Simulation summary

PbGa2Te4 (I422) | r2SCAN | E_f: -0.40 eV atom⁻¹
Mg2Fe2O5 (P21/c) | r2SCAN+U | E_f: -2.23 eV atom⁻¹
CsMnF2 (Cmcm) | r2SCAN+U | E_f: -2.19 eV atom⁻¹
RuPS (P21/c) | r2SCAN | E_f: -0.69 eV atom⁻¹
tantalum diselenide (TaSe2) (Pnnm) | PBE | E_f: -0.60 eV atom⁻¹
Nb2CuC (P63/mmc) | r2SCAN+rVV10 | E_f: -0.25 eV atom⁻¹
GaB2AsO6 (C2) | r2SCAN | E_f: -2.07 eV atom⁻¹
La2EuO2F4 (P-3m1) | r2SCAN | E_f: -4.13 eV atom⁻¹
RbPtPb3 (P63/mmc) | r2SCAN+rVV10 | E_f: -0.18 eV atom⁻¹
HfTiV (Imma) | r2SCAN | E_f: 0.09 eV atom⁻¹
half-Heusler ScAuSn (F-43m) | PBE | E_f: -0.77 eV atom⁻¹
Rb2Pb3O7 (C2) | r2SCAN+rVV10 | E_f: -1.25 eV atom⁻¹
MgPtO2(OH)2 (Pm) | HSE06+D3 | E_f: -1.34 eV atom⁻¹
SiH3I (P21/c) | r2SCAN+D4 | E_f: -0.13 eV atom⁻¹
Lu2Co3Ir (P63/mmc) | r2SCAN | E_f: -0.43 eV atom⁻¹
Ba2MnCrO6 (Fm-3m) | r2SCAN+U | E_f: -2.46 eV atom⁻¹
CuBeN (I4/mmm) | HSE06 | E_f: -0.35 eV atom⁻¹
Cs2AgTeBr6 (I4/mmm) | r2SCAN+rVV10 | E_f: -1.08 eV atom⁻¹
Ruddlesden-Popper K3Zn2F7 | r2SCAN+rVV10 | E_f: -2.90 eV atom⁻¹
fergusonite yttrium niobate | r2SCAN+U | E_f: -3.56 eV atom⁻¹
rhombohedral bismuth ferrite (R3c) | r2SCAN+U+rVV10 | E_f: -1.55 eV atom⁻¹
ferric oxide (Fe2O3) (Cc) | r2SCAN+U | E_f: -1.63 eV atom⁻¹ [lab value: Fe2O3 (hematite, R-3c): formation enthalpy = -196.5 kcal/mol (298 K)]
SmPd5Al (P4/mmm) | PBE | E_f: -0.74 eV atom⁻¹
PbPtCl6 (R-3) | r2SCAN+rVV10 | E_f: -0.94 eV atom⁻¹
La2Mn2I (P63/mmc) | PBE | E_f: -0.38 eV atom⁻¹
chalcopyrite copper gallium telluride | HSEsol | E_f: -0.40 eV atom⁻¹ [lab value: formation enthalpy = -0.4358 eV/atom]
lanthanum aluminum germanide (LaAlGe) (I41md) | PBE | E_f: -0.71 eV atom⁻¹
LuMgBC2 (R3m) | r2SCAN | E_f: -0.32 eV atom⁻¹
Rb5NaSe3 (Imm2) | r2SCAN+rVV10 | E_f: -1.22 eV atom⁻¹
CrOF (P-3) | r2SCAN+rVV10 | E_f: -2.71 eV atom⁻¹
GdCuGa (Pnma) | r2SCAN | E_f: -0.52 eV atom⁻¹
HfAuSi (Pnma) | r2SCAN | E_f: -0.58 eV atom⁻¹